Computed values

Be2GeSiP4 [I-4], temperature: 600, bands: hse06, doping: 21 by r²SCAN's bands fitted to HSE06's (with spin-orbit coupling) => band gap of the bands used, in HSE06 with spin-orbit coupling, negative for an overlap 1.55 eV
Li2Si2O5 [Pbcn], temperature: 300 by Boltzmann equation in r²SCAN => mean lattice thermal conductivity at 300 K by the Boltzmann equation in r2SCAN 8.09 W/(m K), mean width of the phonons, as a share of their frequency, in r2SCAN at 300 K 1.7 %, share of the lattice thermal conductivity that is tunnelling between modes at 300 K by the Boltzmann equation in r2SCAN 8.75 %
LiAgGa2S4 [I-4] by AMSET without the carriers' screening of phonons (r²SCAN's bands fitted to HSE06's, with spin-orbit coupling) => share of polar phonons in the pure crystal's scattering of electrons at 600 K 95 %, ratio of the best axis's peak power factor with electrons at 600 K by AMSET to the worst axis's at that doping 1.0, peak power factor with electrons at 600 K by AMSET along the best axis 3.6 μW/(cm K²), conductivity with 10¹⁹ electrons per cm³ at 600 K by AMSET 67 S/cm, mobility with 10¹⁹ electrons per cm³ at 600 K by AMSET 42 cm²/(V s)
Ta3AlB8(0001) slab [P6/mmm] by r2SCAN => surface energy 1.13 J/m2